crystal & space group & method & remark & energy of mixing from TiRh2Si and TiRh2Ge in the I4/mmm structure [meV/atom] \\
\hline
Rh4Ti2SiGe & No. 65 & SevenNet-0 (machine-learned potential) & doubtful: the cell and its end members may not have kept one structure & 1.498 \\